MACE-MPA-0 (machine-learned potential) predicts that Ta₅Mo₃N₈ (Amm2) has a formation energy of -0.7 eV per atom.